DFT results

1. Zn-Zr co-doped wurtzite Al0.75Sc0.25N with 2.08% Zn and 2.08% Zr on the cation sites, stress-free, one quasi-random Al34Sc12ZrZnN48 cell: DFT (PBEsol) (remark: the same calculation in r2SCAN+rVV10 missed its lab check) thickness coupling coefficient kt² 17.6 %
2. an O vacancy with added H near the interface of amorphous Al2O3 on amorphous InGaZnO4, 1.4 Å into the amorphous Al2O3 from interface 2: HISS (remark: one site in one model; the passivant doesn't stay bonded at the defect; includes a wider rearrangement of the stack; its depth differs with its charge; the same calculation in HSE06 missed its lab check) +3/+1 CTL referenced to the VBM of amorphous InGaZnO4 3.28 eV
3. polar Pca2₁ phase of HfO2 with 6.25 cat.% Al and F on 3.12% of anion sites, stress-free, one quasi-random Hf30Al2O62F2 cell, uniform polarization reversal through the tetragonal structure: r2SCAN+rVV10 (remark: not checked against measurements; the tetragonal structure is distorted) switching barrier E_b 71.5 meV per formula unit, E_reversed − E_initial (dopants fixed in place) 24.2 meV per formula unit, P_s = ΔP/2 along the c axis 47.1 μC cm⁻²
4. silicon-rich a-SiN:H ([H] = 13 at.%, cell composition Si52N56H16), reaction Si-H + HF → Si-F + H2 of one molecule with one Si-H bond, at one 1.47 Å bond picked for a low transition state, with the attacked Si bonded to 1 H and 3 N, and the leaving H to 1 Si: r2SCAN+rVV10 (remark: this method missed its lab check on reaction energies; the glass is a bond-switching model) net reaction energy (zero at infinitely separated molecule and glass, byproduct evolved as free gas, exothermic negative) -1.45 eV
5. CHCNCH adsorbed on Al/Ir-terminated IrAl(110): r2SCAN+rVV10//rev-vdW-DF2 (remark: the same calculation in rev-vdW-DF2 missed its lab check) ΔE_form with CH4, NH3 and H2 gases as the energy reference 5.13 eV
6. single Ca atom on free-standing graphene with an N-doped divacancy (4 rim C atoms replaced by N): HSE06+rVV10 on r2SCAN+rVV10 geometries (remark: the same calculation in r2SCAN+rVV10 missed its lab check) binding strength at the deepest site, measured from the isolated atom (positive if bound) 6.24 eV, transition-state energy relative to the isolated atom, for passage through the sheet -4.13 eV, relative energy of the deepest site (zero: adatom on pristine sheet) -5.34 eV, saddle-point energy for permeation through the sheet, relative to an adatom on the pristine sheet -3.23 eV
7. alpha-quartz germanium oxide in P3_121, hydrogen-vacancy pair (H(i)–V(O)), charge 0, spin 1/2, about C1 symmetry, nucleus: O with 2 Ge at 1.72 to 1.81 Å, 1.81 Å from the atom with the most spin: hybrid DFT (HSE06) (remark: this charge is never the stable one) oxygen-17 hyperfine interaction tensor eigenvalue closest to zero -25.9 MHz, ¹⁷O A-tensor eigenvalue of intermediate magnitude -26.7 MHz, ¹⁷O principal hyperfine coupling constant (largest in magnitude) -60.6 MHz, core correction A_1c to the ¹⁷O Fermi-contact hyperfine coupling 8.88 MHz
8. second intermediate in the aqueous cleavage of the Si-Si bond of SiH2-SiH2 in the ring SiH2(SiH2)5 (a cluster model of amorphous silicon) by OH⁻, 3 further explicit waters, etchant at 1 mol/L, associative path; at this point: with the bond broken and a new group on the center: B3LYP-D4/C-PCM d(Si–Si) for the bond to the leaving group 4.154 Å, length of the new Si-O bond 1.667 Å, angle between the newly formed bond and the leaving-group bond 45 degrees
9. Si:Al (Fd-3m, [Al] = 3.9×10²⁰ cm⁻³, 0.781% of Si sites), periodic array of neutral dopants, at the undoped r2SCAN lattice, no spin-orbit coupling: HSE06 on r2SCAN geometries (remark: not checked against measurements) dopant-induced energy shift of the lowest-lying state split from the valence-band edge -0.477 eV, spectral weight of the lowest sublevel of the split valence band edge 7 %, doping-induced shift of the second-lowest VBM-derived level 0.100 eV, spectral weight carried by the second-lowest component of the split valence band maximum 92 %
10. the Σ53 (6-41)[11-2] symmetric tilt grain boundary in CsCl-type RhAl: RPBE (remark: not checked against measurements) W_sep 2.27 J m⁻²
11. zinc-blende SiGe in F-43m, interstitial Co, an ordered alloy, in its lowest form at each charge: DFT (r2SCAN) (remark: not checked against measurements) elastic dipole P at charge +1, Fermi level at the valence band maximum, with P_ij = P δ_ij (positive for expansion of the host) 2.5 eV
12. bare Mo(110) compared with AlN(0001) terminated on its top Al atoms by NH2 (three sites in four) and NH3 (one site in four), initial uptake of MoO2Br2 with no inhibitor, precursor at 10 Pa: transition-state theory on r2SCAN+rVV10 (no better than guessing on published processes) (remark: this method missed its lab check on sticking probabilities; first steps on ideal surfaces, not a film's selectivity; this approach missed its lab check on selectivity; uptake on Mo(110) may be too high) log10[uptake rate on Mo(110) / uptake rate on AlN] at 250 °C 3.7, log10[uptake rate on Mo(110) / uptake rate on AlN] at 400 °C 3.7, log10[uptake rate on Mo(110) / uptake rate on AlN] at 550 °C 3.8
13. rutile stannic oxide, nickel atom occupying a tin lattice site (NiSn): DFT (r2SCAN) (remark: this charge state isn't settled) Bader charge on Ni for defect charge state q = +2 1.58 e, Bader charge on Ni for defect charge state q = -1 1.53 e
14. a-GaZnO (Ga:Zn = 1:5), O atom (bonded to 4 Zn at 1.89 to 2.19 Å), defect-free, quenched sample 1: HSE06 on r2SCAN geometries (remark: such values missed their lab check; a learned potential made the glass) oxygen-17 quadrupolar coupling C_Q -3.24 MHz
15. an O vacancy in amorphous In-Ga-Zn oxide (In:Ga:Zn = 3:1:1), 168-atom sample no. 5: DD-PBE0 (remark: a learned potential made the glass; not checked against measurements; corrected for the glass's own relaxation) migration energy for long-range transport measured from the global-minimum site, charge state +2 0.92 eV
16. monoclinic hafnium dioxide, hydrogen-hydrogen pair (H(i)–H(i)), net spin 1 μB at charge -1 and 0 μB at charge -2, in a metastable form at charge -1: hybrid DFT (HSE06) (remark: one charge is never the lowest (negative U); it has rearranged away from the named sites; the pair isn't bound at some charges; the host also self-traps holes; such energies were too low in their lab check) vertical transition energy for radiative hole capture, initial charge state -2 1.27 eV, vertical excitation energy from the VBM to the defect level, initial charge state -1 4.82 eV